{"formula": "V_O defect in the interface region of GeO2 on Ge(110)", "case": "0.3 Å deep in the a-GeO2 layer measured from interface 1, bonded to 2 Ge", "xc": "TASK", "remark": "one site in one model; one charge is only metastable; the carrier is trapped on other atoms nearby; a charge may be bound only by the small cell; the same calculation in HSE06 missed its lab check", "ε(-1/-2) − E_VBM, Ge [eV]": -0.62}